{"compound": "AgBSe2", "space_group": "I-42d, tetragonal", "system": "(110)-oriented surface", "method": "r2SCAN", "surface energy per unit area [J/m2]": 0.18}
{"compound": "Pr2AuP3", "space_group": "Pnma", "system": "(101) surface", "method": "r2SCAN", "surface energy per unit area [J/m2]": 0.88}